{"compound": "the gas-phase ligand exchange MoCl5 + Al(N(CH3)2)3 → Mo(N(CH3)2)Cl4 + Al(N(CH3)2)2Cl", "method": "transition-state theory with Eckart tunneling on PW6B95-D3(BJ)//ωB97X-D3(BJ)", "remark": "not checked against measurements; in ωB97M-V at 300 °C it's limited by collisions, so only an upper bound; overstated, as the saddle lies below the reactants", "log₁₀ of the rate coefficient in cm³ molecule⁻¹ s⁻¹ at 100 °C in the high-pressure limit": -9.7, "log₁₀ of the rate coefficient in cm³ molecule⁻¹ s⁻¹ at 200 °C in the high-pressure limit": -9.6, "log₁₀ of the rate coefficient in cm³ molecule⁻¹ s⁻¹ at 300 °C in the high-pressure limit": -9.6, "log₁₀ of the rate coefficient in cm³ molecule⁻¹ s⁻¹ at 400 °C in the high-pressure limit": -9.5}
{"compound": "4H-silicon carbide", "system": "(B(C) + Ga(Si)) complex, charge-state-specific ground-state geometry", "method": "HSE06", "remark": "not checked against measurements", "CTL (0/-1) referenced to the valence band edge, cell volume changed hydrostatically by -1.5% [eV]": 1.102, "CTL (0/-1) referenced to the valence band edge, cell volume changed hydrostatically by +1.5% [eV]": 1.098, "thermodynamic transition level ε(0/-1) relative to the valence band maximum under -2% biaxial strain in the (001) plane [eV]": 1.092, "thermodynamic transition level ε(0/-1) relative to the valence band maximum under +2% biaxial strain in the (001) plane [eV]": 0.987, "Fermi level above EV at which the stable charge state changes between 0 and -1, for the lowest-energy defect orientation at -1% strain under uniaxial stress along [100] [eV]": 1.065, "Fermi level above EV at which the stable charge state changes between 0 and -1, for the lowest-energy defect orientation at +1% strain under uniaxial stress along [100] [eV]": 1.082}
{"compound": "carbon", "space_group": "Fd-3m", "system": "(B(C) + Mg(C)) complex, charge 0, Cs but nearly C3v symmetry, atom: the defect's B, with 3 C and 1 Mg as neighbours", "method": "r2SCAN", "Einstein wavenumber ν̃_E in the stiffest direction with the remaining atoms held fixed [cm⁻¹]": 1036, "Einstein wavenumber along the intermediate principal axis (all other atoms fixed) [cm⁻¹]": 1014, "Einstein-oscillator wavenumber ν̃_E for one atom vibrating along its axis of smallest force constant in an otherwise rigid lattice [cm⁻¹]": 913}
{"compound": "disilicon dinitride oxide", "space_group": "Cmc2_1", "system": "(P(Si) + P(Si)) complex, charge +1, spin 1/2, about C1 symmetry, nucleus: P with 1 O at 1.50 Å and 3 N at 1.66 Å, part of the defect, 3.44 Å from the atom with the most spin", "method": "HSE06", "remark": "this charge is never the stable one", "spin-up minus spin-down electron count in the atom's Voronoi cell [electrons]": 0.013, "site-projected net spin of s character (PAW sphere) [electrons]": 0.002, "p-orbital spin population in the atom's PAW sphere [electrons]": 0.008, "Nd↑ − Nd↓ in the atom's PAW sphere [electrons]": 0.007}
{"compound": "bare Si(111), with adatoms and rest atoms (2×2)", "system": "Cl atom (bonded to Si of the surface) of reacted SiMe3Cl (split into C3H9Si (on Si) and Cl (on Si)), coverage 0.65 per nm²", "method": "r2SCAN ΔSCF on r2SCAN+rVV10 geometries", "remark": "not checked against measurements; the real surface's full reconstruction is left out; other products may be lower", "Cl 2p3/2 binding energy shift relative to Cl bonded to Si in gas-phase trimethylchlorosilane [eV]": -1.52, "initial-state part of the Cl 2p3/2 shift (relative to Cl bonded to Si in gaseous SiMe3Cl) [eV]": 0.73, "final-state (screening) part of the Cl 2p3/2 shift (relative to Cl bonded to Si in gaseous SiMe3Cl) [eV]": -2.25}
{"compound": "hydroxylated α-Al2O3(0001) with a bridging OH density of 15.3 nm⁻²", "system": "band of the O-H stretch of hydrogen-bonded OH bonded to two Al (one mode per cell) at the reacting site before the step O-H* + O-SiMe2(NMe2)* → (O)2SiMe2* + HNMe2 (earlier: SiMe2(NMe2)2 binds at O-H and loses NMe2 as HNMe2), A_cell = 1.4 nm²", "method": "rev-vdW-DF2", "remark": "such values missed their lab check in r2SCAN+rVV10", "ω_harm [cm⁻¹]": 3024}
{"compound": "gaseous V(O)H3", "system": "name: trihydridooxovanadium", "method": "binary-encounter-Bethe (BEB) theory on G0W0 levels//ωB97X-D3(BJ)", "remark": "not checked against measurements", "Maxwellian electron-impact ionization rate coefficient at Te = 2 eV [m³/s]": 9.4e-17, "Maxwellian electron-impact ionization rate coefficient at Te = 3 eV [m³/s]": 1e-15, "Maxwellian electron-impact ionization rate coefficient at Te = 5 eV [m³/s]": 7.6e-15, "Maxwellian electron-impact ionization rate coefficient at Te = 10 eV [m³/s]": 4.3e-14}
{"compound": "unmodified platinum (111)", "system": "ordered monolayer of the sulfonic acid C4H10O3S (R-SO3H → RSO3* + ½ H2, R = butyl), surface density 3.75 molecules per nm², 1 in each cell", "method": "BEEF-vdW on rev-vdW-DF2 geometries", "remark": "this kind of calculation missed its lab check; such changes were mostly too negative", "work-function modification Δϕ due to the coating [eV]": -0.06}